Computed values

VSi4 (Im-3m)
functional: MACE-MPA-0 (machine-learned potential)
formation energy: 0.1 eV/atom

TiNi (R-3m)
functional: PET-OMat-S (machine-learned potential)
remark: doubtful: it relaxed to a cell whose proportions differ from the given one's by over 8%
formation energy: -0.1 eV/atom
measured: TiNi (phase not stated): formation enthalpy = -66.53 kJ/mol (298 K)

La3Au3Sb2AsH3 (R3)
functional: GGA-PBEsol
formation energy: -0.8 eV/atom

Ta4RhNi (I422)
functional: GGA-PBEsol
formation energy: -0.3 eV/atom

Ta2TiGe3C6 (P3m1)
functional: PET-MAD-S 1.6 (machine-learned potential)
formation energy: 0.1 eV/atom

Mg4IrPdIn2 (P-6m2)
functional: r²SCAN
formation energy: -0.4 eV/atom

CaMgSb2 (I4/mmm)
functional: SG4
formation energy: -0.6 eV/atom

Rb4KI5 (Immm)
functional: PET-OMat-S+D3(BJ) (machine-learned potential)
formation energy: -1.7 eV/atom

C4H3FeO4P (Cc)
functional: rev-vdW-DF2
remark: doubtful: it includes the strain energy of another functional's geometry
formation energy: -0.6 eV/atom

CaBi2Ta2O9 (calcium bismuth tantalate) (I4/mmm)
functional: SevenNet-l3i5 (machine-learned potential)
formation energy: -2.3 eV/atom

Ti5CrN6 (C2/m)
functional: GGA-PBEsol
remark: not the ground state
formation energy: -1.7 eV/atom

WCoPt2 (P4/mmm)
functional: r²SCAN
remark: not the ground state; doubtful: it includes the strain energy of another functional's geometry
formation energy: 0.0 eV/atom